With optB86b-vdW, we obtain for LiAg2SO4F [P-42m] a highest Γ-point phonon frequency of the simulation cell of 993.4 cm⁻¹.
Calculations on In3GaAl2N6 [P3m1] with GGA-PBEsol yield a polycrystalline shear wave velocity of 3.525 km/s and a Debye temperature from elastic constants of 497.9 K.
With r2SCAN meta-GGA, we obtain for LaBiAl2O6 [R3] (under biaxial strain of +2% in the (0001) plane) a min. optical phonon freq. at Γ (imag. as negative) of 72.14 cm⁻¹, a one-third of the trace of the high-frequency dielectric tensor of 5.001, a n_avg (long-wavelength limit, mean over directions) of 2.236 and a linear birefringence (e-ray index minus o-ray index) of -0.047.
Calculations on TiNiSi4 [R-3m] (+1.5% uniaxial strain along [11-20], other dimensions held) with PET-OMat-S (machine-learned potential) (remark: without LO-TO splitting) yield an ω_max(Γ) of 384 cm⁻¹.
Calculations on K2CN2 [C2/m] with r2SCAN+D4 yield a calculated Eg of 3.86 eV.
With HSE06 hybrid DFT, we obtain for ordered Ba0.8Ca0.2Te [I4/mmm] a calculated Eg of 2.24 eV.
With GGA-PBEsol, we obtain for Nb2VC3 [P4/mmm] a DOS within ~0.4 eV of EF of 0.472 states/eV per atom, a Hill-averaged shear modulus GH of 214.0 GPa, an aggregate Young's modulus Y (VRH) of 523.7 GPa, a single-crystal elastic constant C11 of 589.5 GPa, a single-crystal elastic constant C12 of 228.4 GPa and a single-crystal elastic constant C13 of 127.3 GPa.
With r2SCAN meta-GGA, we obtain for ZnInAsSe [R3m] (remark: without LO-TO splitting) an ω_max(Γ) of 234 cm⁻¹.
With GGA-PBEsol, we obtain for Sr2MgAu [Amm2] (remark: without LO-TO splitting) an ω_max(Γ) of 228 cm⁻¹.
Calculations on Mg2Pd3Sb [P-3m1] with PET-OMat-S (machine-learned potential) yield a Hill-averaged shear modulus GH of 29.72 GPa, an aggregate Young's modulus Y (VRH) of 81.24 GPa, a single-crystal elastic constant C11 of 158.7 GPa, a single-crystal elastic constant C12 of 74.69 GPa, a single-crystal elastic constant C13 of 69.49 GPa and a single-crystal elastic constant C33 of 168.2 GPa.
Calculations on Zn2SbBr [P-4m2] with GGA-PBEsol (remark: without LO-TO splitting) yield an ω_max(Γ) of 249 cm⁻¹.
With r2SCAN meta-GGA, we obtain for Na2AgSb [Cmcm] a ΔEf of -0.45 eV atom⁻¹.